When CuAsBrCl6 (P1, triclinic) is calculated with r²SCAN+rVV10, the layer-to-layer distance in the crystal is 5.91 Å and the shortest interatomic distance between layers is 3.17 Å. When a vacant oxygen site in delafossite silver gallium oxide (R-3m, rhombohedral) is calculated with HSE (remark: further charges may be stable), the charge-state transition level (2+/+) referenced to the VBM is 0.94 eV, the charge-state transition level (2+/+) under the CBM is 1.08 eV, the charge-state transition level (+/0) referenced to the VBM is 1.39 eV and the charge-state transition level (+/0) under the CBM is 0.63 eV. We ran r²SCAN+rVV10 on SrCoGe (P4/nmm) and found that its net spin moment is 0.00 Bohr magnetons per atom. When Pu2TeI2 (R-3m, rhombohedral) is calculated with r²SCAN+rVV10, the net spin moment is 2.39 Bohr magnetons per atom.